r2SCAN+rVV10 + transition-state theory with a kT/h prefactor gives a regular Hf-O bond near the interface of amorphous HfO2 on amorphous In2O3 (2.0 Å into the amorphous HfO2 from interface 1, total charge 0, reaction: among the atoms of Hf-O + HF, a step that breaks In-O, In-O, In-O, In-O, In-O, Hf-O, Hf-O, Hf-F, Hf-O, Hf-O and Hf-F and forms In-O, In-O, In-O, In-O, Hf-O, Hf-O, Hf-F, Hf-F, Hf-O and Hf-O) (remark: one path at one site in one model; a more direct path may be much lower; may include a change elsewhere in the stack; not checked against measurements) a log10 of the forward rate per second (at 125 °C) of -4.9, a log10 of the forward rate per second (at 400 °C) of 2.6, a log10 of the reverse rate per second (at 125 °C) of 1.9 and a log10 of the reverse rate per second (at 400 °C) of 6.6.
HISS + transition-state theory with a kT/h prefactor gives a C dangling bond (backed by three C, a C on a Si site of the top layer) near the interface of SiO2 on the polar faces of 4H-SiC (model 4) (0.9 Å into the 4H-SiC from interface 1, the Si face, (0001), of 4H-SiC against SiO2, total charge 0, reaction: among the atoms of C• + NH3, a step that breaks Si-N and forms C-N) (remark: one path at one site in one model; a more direct path may be much lower; not checked against measurements) a log10 of the forward rate per second (at 125 °C) of -0.2 and a log10 of the forward rate per second (at 400 °C) of 5.4.